DFT results

[DFT (r2SCAN)] NiPd3S4 [P42/m] (remark: may be too low, without LO-TO splitting): highest phonon frequency = 404 cm-1
[r2SCAN+rVV10] selenium monosulfide (SeS) [No. 1]: highest phonon frequency = 438 cm-1, mean phonon frequency = 179 cm-1, Debye temperature of the mean phonon frequency = 344 K, widest phonon gap = 73 cm-1, zero point energy = 33.3 meV/atom, isochoric specific heat at 298 K = 0.413 J/(g K)
[DFT (r2SCAN)] Mg3Ir3Si8 [No. 216]: highest phonon frequency = 453 cm-1, mean phonon frequency = 246 cm-1, Debye temperature of the mean phonon frequency = 472 K, widest phonon gap = 31 cm-1, zero point energy = 45.7 meV/atom, isochoric specific heat at 298 K = 0.350 J/(g K)
[DFT (r2SCAN)] AgBSe2 [No. 122]: highest phonon frequency = 616 cm-1, highest longitudinal phonon frequency at gamma = 596 cm-1, mean phonon frequency = 231 cm-1, Debye temperature of the mean phonon frequency = 444 K, widest phonon gap = 197 cm-1, zero point energy = 43.0 meV/atom
[DFT (r2SCAN)] ZnInRhO4 [No. 74]: highest phonon frequency = 640 cm-1, highest longitudinal phonon frequency at gamma = 640 cm-1, mean phonon frequency = 352 cm-1, Debye temperature of the mean phonon frequency = 675 K, widest phonon gap = 22 cm-1, zero point energy = 65.4 meV/atom
[DFT (r2SCAN)] β-lithium metatitanate: highest phonon frequency = 772 cm-1, highest longitudinal phonon frequency at gamma = 772 cm-1, mean phonon frequency = 387 cm-1, Debye temperature of the mean phonon frequency = 742 K, widest phonon gap = 0 cm-1, zero point energy = 72.0 meV/atom
[DFT (r2SCAN)] Ga2Ti2O7 [No. 14]: highest phonon frequency = 1018 cm-1, highest longitudinal phonon frequency at gamma = 1018 cm-1, mean phonon frequency = 392 cm-1, Debye temperature of the mean phonon frequency = 753 K, widest phonon gap = 0 cm-1, zero point energy = 73.0 meV/atom
[DFT (r2SCAN)] ScSi4B18C [No. 12]: highest phonon frequency = 1126 cm-1, mean phonon frequency = 631 cm-1, Debye temperature of the mean phonon frequency = 1211 K, widest phonon gap = 58 cm-1, zero point energy = 117.4 meV/atom, isochoric specific heat at 298 K = 0.830 J/(g K)